Compound, Symmetry, Case, Theory, Remark, net magnetic moment of the simulation cell (spin only) [μ_B], Largest local magnetic moment (spin contribution) [μ_B]
MoF3, R-3c, "Mn substituting for Mo, 1 in 8", vdW-DF-cx, -, 3, 4.507
scheelite-type KO4I, -, "Se_I defect, 1 in 4", DFT (PBE), -, 1, 0.145
PtTiSi, F-43m, "Mn_Ti defect, 25% Mn", r2SCAN meta-GGA, -, 3, 3.886
ordered W0.5Mo0.5O3, P4mm, "V_O^{0} defect (next to 1 W), 32-atom cell", DFT (PBEsol), doubtful, 0.194, 0.025
ordered Ge1.5Si1.5N4, R-3m, "C_N defect (next to 2 Ge and 2 Si), 12.5% C", PBE+D3(BJ), "doubtful: the moment doesn't fit the electron count, so bands are partly filled on this k-mesh", 0.759, 0.221
SbSeI, Pnma, "S substituting for I, 1 in 8", PBE+D3(BJ), -, 0.988, 0.149
RbCOF3, P21/c, "N_O defect, 1 in 4", DFT (PBEsol), -, 1, 0.357
ordered Mg0.5Zn0.5F2, Cmmm, "V_F^{0} defect (next to 2 Mg and 1 Zn), under -2% of biaxial strain in the (001) plane ({001} on the underlying tetragonal axes), 24-atom cell", PBE+D3, "doubtful: a missing or small moment may come from starting with too little spin, or none", 0.000, 0.000
YGa4AlN6, P3m1, "C substituting for N (site 6 of 6), 16.7% C", DFT (PBE), doubtful, 0.120, 0.031
Ag2ReCl6, R-3, "V_Re^{0} defect, 36-atom cell", r2SCAN+rVV10, not the ground state, 5, 1.353
spinel SnZn2O4, -, "V_Sn^{0} defect, 28-atom cell", DFT (PBEsol), -, 4.001, 0.583
InGa2P3, P63mc, "neutral P vacancy (next to 1 Ga and 3 In), 36-atom cell", r2SCAN meta-GGA, -, 1, 0.153
InAs, P3m1, "V_In^{0} defect, under +2% of biaxial strain in the (0001) plane, 36-atom cell", rVV10, doubtful, 0.048, 0.005
Mo2SSe3, P3m1, "In substituting for Mo (next to 6 Se), under -0.75% of biaxial strain in the (0001) plane, 12.5% In", r2SCAN meta-GGA, "doubtful: the moment doesn't fit the electron count, so bands are partly filled on this k-mesh", 2, 0.466
RuTiZrSr3O9, P3m1, "La_Sr defect (site 2 of 3), 16.7% La", HSEsol, -, 3, 0.935
ScBaO2I, C2/c, "S_I defect, 1 in 6", r2SCAN meta-GGA, -, 1, 0.782
Y2Si2O7, P21/m, "Ba substituting for Y, 1 in 8", DFT (PBEsol), -, 1, 0.319
ordered CdS0.5Se0.5, P3m1, "Cu_Cd defect (next to 1 S and 3 Se), 1 in 18", DFT-LDA, doubtful, 0.497, 0.143
TiHf2S6, P-3m1, "In_Hf defect, 25% In", DFT-LDA, doubtful, 0.081, 0.021
HfZrGe2O8, I-4, "neutral Ge vacancy (site 1 of 2), 24-atom cell", vdW-DF-C09, -, 4, 0.708
Mo2Se3Te, P3m1, "neutral Mo vacancy (next to 3 Se and 3 Te), 24-atom cell", PBE0, -, 0.000, 0.000
Al2ZnSe4, I-4, "Ge_Al defect (site 2 of 2), 10% Ge", r2SCAN meta-GGA, -, 1, 0.154
Li2TaNbO6, R3, "Hg substituting for Li (site 1 of 2), 1 in 8", LAK, -, 0.990, 0.228
Ga3PAsSb, Imm2, "Pb_Ga defect (next to 2 P and 2 Sb), 6.67% Pb", DFT (PBEsol), doubtful, 0.210, 0.021